Computed values

formula, system, method, remark, result
amorphous In-Zn mixed oxide with a molar In-to-Zn ratio of 5:1, "In atom (neighbours O at 2.01, 2.07, 2.08 and 2.13 Å; nearest metal In at 3.19 Å; 2.87 Å from the defect) at an O vacancy (charge +1; the missing O was bonded to 3 In and 1 Zn; nearest metals In at 1.7 Å, Zn at 2.4 Å, In at 2.7 Å, In at 2.9 Å and In at 2.9 Å)", HSE06 on r2SCAN geometries, a learned potential made the glass; it may ionize in a larger cell; this form is never the stable one in HSE06, site-projected s spin magnetisation (PAW sphere) 0.006 electrons; p component of the local spin magnetization in the PAW sphere 0.000 electrons; atomic d spin population ρd within the PAW radius 0.000 electrons
bare Rh(111), "C atom (bonded to 2 H, O and C; one of 4 alike) of intact adsorbed Si(OEt)4, coverage 1.01 per nm²", RPBE ΔSCF on r2SCAN+rVV10 geometries, not checked against measurements; the hole is probably overscreened in this small cell, "core-level C 1s binding-energy shift (relative to C bonded to 2 H, O and C in gaseous Si(OEt)4, after adding the adsorbate-free surface's work function) -0.30 eV"
Zr solute atom at the [0001]-tilt Σ7 (21-30) symmetric GB in hexagonal close-packed Ru, one solute atom per 0.61 nm², r²SCAN, only its sign was checked against measurements; the host has moments that may be an artifact, "free-surface minus interface segregation energy per solute atom (Rice-Wang, negative = embrittling), with the solute at its as-cleaved surface site 0.48 eV; solute-induced change in work of separation, without solute migration to a more stable surface site 0.13 J m⁻²"
chlorine-terminated Si(110) surface, "reaction PH3(g) + Cl* → PH2* + HCl(g) (exchange with a surface group; the two bonds swap partners) at a surface Si atom, 1.25 nm² cell", transition-state theory on RPBE//r2SCAN+rVV10, not checked against measurements; includes the strain of a crowded layer, "log10 of the number of barrier crossings per second per free site from the gas at 1 Torr, 400 °C -29.6; log10 of the number of barrier crossings per second per free site from the gas at 1 Torr, 600 °C -22.4; log10 of the number of barrier crossings per second per free site from the gas at 1 Torr, 800 °C -17.9; log10 of the number of barrier crossings per second per free site from the gas at 1 Torr, 1000 °C -14.7"
CH3CHNCH3 adsorbed on the Al-terminated RuAl(100) surface, -, r2SCAN+rVV10//rev-vdW-DF2, the same calculation in rev-vdW-DF2 missed its lab check, "binding energy to the surface (negative if bound) -1.33 eV; reaction energy to form it from the gases CH4, NH3 and H2 2.57 eV"
α-Al2O3, "Mg atom occupying an Al lattice site (Mg_Al), charge +1, spin 1, about C1 symmetry, nucleus: O with 3 Al at 1.84 to 1.92 Å and 1 Mg at 1.96 Å, 4.25 Å from the atom with the most spin", HSE06, -, ¹⁷O principal hyperfine coupling constant (smallest in magnitude) 2.12 MHz; ¹⁷O principal hyperfine coupling constant (middle by magnitude) 2.22 MHz; ¹⁷O HFC principal value Aii (greatest in magnitude) -20.4 MHz; core-polarization contribution to the ¹⁷O isotropic hyperfine coupling constant 6.12 MHz
GaAs (space group F-43m) doped with 3.4×10²⁰ cm⁻³ Mg occupying 1.56% of the Ga sublattice, "periodic array of neutral dopants, at the undoped r2SCAN lattice, no spin-orbit coupling", r²SCAN, not checked against measurements, "band velocity at the Fermi surface normalized to the undoped band's (corrected for the dopant array's band folding) 0.96; Bloch spectral weight of the unfolded band at the Fermi level EF 96 %; Mg character of the band at the Fermi surface 0.4 %; fraction of the band on the replaced host atom prior to doping, at the Fermi surface 0.4 %"
the intermediate in the aqueous cleavage of the Si-C bond of Si(OH)3-CH(SiH3)2 (a cluster model of SiC or SiCO) by HF2⁻, "3 further explicit waters, etchant at 1 mol/L, associative path; at this point: adduct", ωB97M-V/SMD//B3LYP-D4, -, Si–C(leaving group) Wiberg bond index 0.72; IAO partial charge of the central Si 1.80 e; intrinsic atomic orbital (IAO) charge of the departing carbon -1.28 e; WBI of the newly formed Si–F bond 0.44